Computed values

- the reaction HCOOH* → COOH* + H* on Mo(110) precovered with 10.7 CO per nm², 1.12 nm² cell: optB88-vdW//rev-vdW-DF2 (remark: not checked against measurements) energy change of the surface reaction, each species adsorbed on its own -0.13 eV
- Cl transfer from adsorbed SiCl$_{3}$I to the Ni/Si-terminated NiSi(010) surface (unit cell with b < a < c) to give SiCl$_{2}$I* and Cl*: optB88-vdW//rev-vdW-DF2 (remark: not checked against measurements) energy change of the surface reaction, each species adsorbed on its own -1.30 eV
- α-cristobalite SiO$_{2}$(101) slab with 4.9 single Si–OH groups per square nanometer of surface, reaction O-SiH2(NEt2)* + O → O-SiH2(NEtCHMe)* + OH (hydrogen abstraction by a radical; following O-H* + SiH2(NEt2)2 → O-SiH2(NEt2)* + HNEt2; the grafted Si is bonded to one O of the surface), calculated in a cell of 1.63 square nanometers: RPBE//r2SCAN+rVV10 (remark: not checked against measurements) energy of the separated products relative to the separated reactants -0.74 eV
- the reaction Mo((CH3)3CN)(N(CH3)2)* → Mo((CH3)3CN)* + N(CH3)2* on Mo/Si-terminated tetragonal MoSi2(110): RPBE//rev-vdW-DF2 (remark: this method puts whole depositions too far uphill) energy change of the surface reaction, each species adsorbed on its own 1.04 eV
- otherwise clean Ge(001)-2×1, reaction SnH2* → SnH* + H* (decomposition of an adsorbed fragment; the group's H moves to a surface Ge atom that is two bonds from its site) bridging the two atoms of one dimer (Ge and Ge), 2.56 nm² cell: rev-vdW-DF2//r2SCAN+rVV10 (remark: not checked against measurements) reaction energy, E(products) − E(reactants) -1.04 eV
- hydrogen-passivated Si$_{0.5}$Ge$_{0.5}$(100)-2×1 surface with a single H bonded to every dimer atom, etch step (*GeH)(*Si)2SiH + F2(g) → (*Si)2SiHF + *GeHF (F2 breaking the Si-Ge dimer bond), reacting Si initially bonded to H (1.49 Å), Si (2.35 Å), Si (2.36 Å) and Ge (2.46 Å), breaking the 2.46 Å bond, cell area 1.22 nm²: RPBE//r2SCAN+rVV10 (remark: not checked against measurements; one random arrangement of the alloy) E$_{rxn}$ (product minus isolated reactants) -6.22 eV
- the reaction SiBr* + H* → HBr* + Si* on Si-terminated ZrSi2(021) (axes c < a < b): RPBE//rev-vdW-DF2 (remark: not checked against measurements) energy change of the surface reaction, each species adsorbed on its own 1.68 eV
- hydrogen transfer to the surface (CH$_{2}$CHCH$_{2}$* → CH$_{2}$CCH$_{2}$* + H*) on Si-terminated NiSi$_{2}$(111) with an initial Si adatom density of 2.6 nm⁻², 1.15 nm² of surface per periodic cell: rev-vdW-DF2 (remark: not checked against measurements; the surface itself rearranges) energy change of the surface reaction, each species adsorbed on its own 0.00 eV
- the reaction CH2CCHCC* → CHCCHCC* + H* on Al-terminated NiAl(100): r2SCAN+rVV10//rev-vdW-DF2 (remark: not checked against measurements) energy change of the surface reaction, each species adsorbed on its own -0.25 eV
- the reaction Si3H8* → SiH3SiH2SiH2* + H* on Si-terminated PtSi(011) (axes b < a < c) precovered with 15.8 Si per nm², 1.58 nm² cell: r2SCAN+rVV10//rev-vdW-DF2 (remark: not checked against measurements; the surface itself rearranges; the layer rearranges into a lower form than its reference; an adsorbed state may be short-lived; the search may have missed a lower arrangement of the layer) energy change of the surface reaction, each species adsorbed on its own -1.32 eV
- otherwise H-covered Si(001)-2×1, reaction SnH2* → Sn* + H2(g) (elimination from an adsorbed fragment; the group's H leaves with one of its own H atoms) bridging the two atoms of one dimer (Si and Si), 2.36 nm² cell: rev-vdW-DF2//r2SCAN+rVV10 (remark: not checked against measurements) overall reaction energy, products separated 0.09 eV
- reaction cyclo[CCCCCHCH]* → CCCHCHCC* on Si/Ti-terminated Ti$_{5}$Si$_{3}$(0001): optB88-vdW//rev-vdW-DF2 (remark: not checked against measurements; the program warned about an electronic state) energy change of the surface reaction, each species adsorbed on its own -0.50 eV
- decomposition of adsorbed CHC to adsorbed CH and adsorbed atomic carbon on Al-terminated Ni$_{2}$Al$_{3}$(10-11): RPBE//rev-vdW-DF2 (remark: not checked against measurements) energy change of the surface reaction, each species adsorbed on its own -1.44 eV
- the reaction acac* → CH3C(O)CHC(CH2)O* + H* on Al/Ru-terminated RuAl(110), acac: acetylacetonate: RPBE//rev-vdW-DF2 (remark: not checked against measurements) energy change of the surface reaction, each species adsorbed on its own -0.02 eV
- splitting of Co(PF$_{3}$)$_{3}$* into Co(PF$_{3}$)$_{2}$* + PF$_{3}$* on the mixed cobalt/silicon-terminated CoSi$_{2}$(110) surface: rev-vdW-DF2 (remark: this method puts whole depositions too far uphill) energy change of the surface reaction, each species adsorbed on its own -0.24 eV
- the reaction CH3CH(CH3)NCHCH3* → CH3CH(CH3)NCCH3* + H* on Al/Cu-terminated θ-CuAl2(101): RPBE//rev-vdW-DF2 (remark: not checked against measurements) energy change of the surface reaction, each species adsorbed on its own 0.00 eV
- the reaction Ir(MeCp)(cod)* + O* → Ir(cyclo[C(CH2)CHCHCHCH])(cod)* + OH* on Ir(100), cod: 1,5-cyclooctadiene: rev-vdW-DF2 (remark: this method puts whole depositions too far uphill; an adsorbate's ring lies on the surface, and has nearly left its metal) energy change of the surface reaction, each species adsorbed on its own -3.57 eV
- decomposition of surface-bound CH$_{3}$CH$_{2}$I to surface-bound CH$_{3}$CHI and H on Ru(0001) with 4.9 coadsorbed I atoms per nm², 1.02 nm² of surface per periodic cell: rev-vdW-DF2 (remark: not checked against measurements) energy change of the surface reaction, each species adsorbed on its own 0.37 eV
- clean monoclinic ZrO$_{2}$(001) surface, etch step *ZrCl2 + HCl(g) → *ZrCl2-Cl + H (on 1 O), where Cl is shared with Zr (HCl splitting its H-Cl bond; once the site has reacted with 2 HCl), computational cell spanning 1.07 nm² in the surface plane: HSE06-D3(BJ)//r2SCAN+rVV10 (remark: not checked against measurements; the surface is metastable, as it has a lower form) E$_{rxn}$ (product minus isolated reactants) -1.37 eV, energy change for the same dissociation from isolated reactants to the lowest-energy product found, in any bonding arrangement -1.43 eV
- the reaction SiH4* + F* → SiH3* + HF* on Si-terminated Mo5Si3(110): RPBE//rev-vdW-DF2 (remark: not checked against measurements) energy change of the surface reaction, each species adsorbed on its own 0.59 eV
- amorphous HfO$_{2}$ with an OH coverage of 6.7 nm⁻², etch step *Hf + *OH + HCl(g) → *Hf-Cl + H2O(g) (HCl turning OH into H2O), simulation cell with a 1.19 nm² cross-section parallel to the surface: RPBE//r2SCAN+rVV10 (remark: not checked against measurements; one patch of a glass that a learned potential made) net reaction energy including product desorption, relative to the separated reactants 0.15 eV, E$_{rxn}$ at the best site found, isolated reactants to isolated products -0.64 eV, E(adsorbed products) − E(separated reactants) -0.18 eV
- H-transfer step from adsorbed CHCF$_{2}$ to the Rh(100) surface, CHCF$_{2}$* → CCF$_{2}$* + H*: r2SCAN+rVV10//rev-vdW-DF2 (remark: not checked against measurements) energy change of the surface reaction, each species adsorbed on its own -0.53 eV
- reaction SiH$_{2}$I$_{2}$* → SiHI$_{2}$* + H* on Si-terminated TaSi$_{2}$(10-12) precovered with 3.9 N(CH$_{3}$)$_{2}$ per nm², 1.53 nm² of surface per periodic cell: RPBE//rev-vdW-DF2 (remark: not checked against measurements; an adsorbed state may be short-lived; it may split as it lands; the surface itself rearranges; the layer rearranges into a higher form than its reference, and a lower one may exist) energy change of the surface reaction, each species adsorbed on its own 1.22 eV
- reaction SiH3CH3* → SiH2CH3* + H* on Si-terminated IrSi(011) (axes b < a < c) precovered with 2.5 CH2CHCH2 per nm², 1.57 nm² of surface per periodic cell: RPBE//rev-vdW-DF2 (remark: not checked against measurements) energy change of the surface reaction, each species adsorbed on its own -1.19 eV